* DyPt2In (P63/mmc), (10-11) surface: DFT-r2SCAN work function Φ 3.39 eV